{"compound": "adsorbate-free Cu(111)", "system": "N atom (in C4H12N2Ti; bonded to 2 C and Ti; one of 2 alike) of the adsorbed product of the step Ti(NMe2)3* → Ti(NMe2)2* + NMe2* (earlier: Ti(NMe2)4 dissociates at its bond to NMe2), surface coverage 1.14 nm⁻²", "method": "r2SCAN+rVV10", "remark": "the product may have lower forms", "length of the N–C bond [Å]": 1.45, "length of the N–Ti bond [Å]": 1.92, "height above the topmost non-hydrogen atom of the adsorbate-free surface [Å]": 3.5}
{"compound": "Si dangling bond back-bonded to two Si and one O near the Al₂O₃/Si(001) interface", "system": "0.6 Å into the Si from interface 1, the upper (001) face of Si against Al2O3, total charge 0, reaction: Si• + H2S → Si-SH + H", "method": "r2SCAN+rVV10", "remark": "one path at one site in one model; the bonds that change differ from those named; the released atom ends up bonded, not free; only one step of a longer route, starting from an intermediate; not checked against measurements", "ΔETS vs. DB⁰ + H₂S(g) [eV]": 0.61, "final-state energy on the reaction path, measured from the unreacted neutral dangling bond and isolated H₂S [eV]": 0.37}
{"compound": "2×1-reconstructed (100) face of silicon with one hydrogen atom chemisorbed on every dimer atom", "system": "band of the symmetric Al-C stretch of CH3 bonded to Al (one mode per cell) at the reacting site after the step Si-H* + AlMe3 → Si-AlMe2* + CH4, supercell cross-section 1.2 nm²", "method": "rev-vdW-DF2", "remark": "not checked against measurements; the product may have lower forms", "out-of-plane IR intensity per cell [km/mol]": 12}
{"compound": "Al₂SbAs", "space_group": "P-4m2", "system": "Ir(Al) defect, alloy with an ordered atomic arrangement", "method": "DD-RSH-CAM", "zero-phonon line for electron capture in charge state +1 [eV]": 1.13, "Franck–Condon relaxation energy on electron trapping by the +1 charge state [eV]": 0.18, "⟨ħω⟩ (e⁻ capture, initial q = +1) [meV]": 25, "lower limit of the Huang-Rhys parameter for electron capture at q = +1": 7.2, "classical barrier for nonradiative electron capture in the +1 charge state [eV]": 1.22, "luminescence peak if a centre of charge +1 captures an electron radiatively [eV]": 0.95}
{"compound": "amorphous Ga-Zn oxide (Ga:Zn = 1:5)", "system": "O atom (neighbours Zn at 1.93 Å (which has 4 O), Zn at 1.95 Å (3 O), Ga at 1.96 Å (4 O), Zn at 1.97 Å (4 O); 2.86 Å from the defect) at an O vacancy (charge +2; the missing O was bonded to 4 Zn; nearest metals Zn at 2.4 Å, Zn at 2.5 Å, Zn at 2.5 Å, Zn at 2.7 Å and Zn at 3.6 Å), 1 eV broadening, energy scale calibrated to ZnO's measured peak", "method": "r2SCAN with half a core hole", "remark": "not checked against measurements; a learned potential made the glass", "O K-edge XANES peak height (absolute cross section, peak 1 of 4) [Mb]": 1.20, "maximum cross-section σ_max of O K-edge absorption peak 2 of 4 [Mb]": 1.28, "O K-edge XAS peak height (absolute cross section, 3rd of 4 peaks) [Mb]": 0.54, "O K-edge XAS peak cross-section (peak 4 of 4) [Mb]": 0.64}
{"compound": "Al-Ir compound Al₃Ir", "space_group": "P6₃/mmc", "system": "freestanding [2-1-10]-oriented nanowire, 0.43 nm in diameter,, 4 atoms per unit cell, composition Al₃Ir", "method": "DFT (r2SCAN)", "remark": "this method missed its lab check on elements' work functions; magnetic here, unlike the bulk, perhaps spuriously", "Φ [eV]": 3.81}
{"compound": "amorphous oxide of Ga and Zn in the atomic ratio 5:1", "system": "O atom (bonded to 3 Ga; 3.00 Å from the defect) at an O vacancy with one H 2.4 Å away (charge -1; as H on metal; the missing O was bonded to 2 Ga and 1 Zn; the metals nearest to the vacant site are Ga at 1.5 Å, Zn at 1.7 Å, Ga at 2.1 Å, Ga at 2.6 Å and Ga at 2.9 Å)", "method": "LAK on r2SCAN geometries", "remark": "such values missed their lab check; a learned potential made the glass; metals trap two of the electrons; the sign means little, as η is near 1", "electric quadrupole coupling constant C_Q of the O-17 nucleus [MHz]": 4.52}
{"compound": "zincblende CdTe", "space_group": "F-43m", "system": "Pb(Cd) defect, charge +2, atom: Cd with 4 Te at 2.81 to 2.93 Å, 4.7 Å from the defect", "method": "HSE06 ΔSCF on r2SCAN geometries", "remark": "such values missed their lab check, which had only other elements", "Cd 3d core-electron binding energy shift (ΔCEBE) relative to the pristine lattice [eV]": 0.57}